r2SCAN+rVV10 run on surface-fluorinated monoclinic HfO2(001) bearing 7.6 bridging fluorine atoms per square nanometer, Si atom (bonded to 3 H and Si; 2.1 Å above the adsorbate-free surface's top heavy atom) of intact adsorbed Si2H6, coverage 0.95 per nm² (remark: one of several forms of this termination; the surface is metastable, as it has a lower form) finished: shortest bond length Si-H = 1.48 Å, longest bond length Si-H = 1.51 Å, bond length Si-Si = 2.34 Å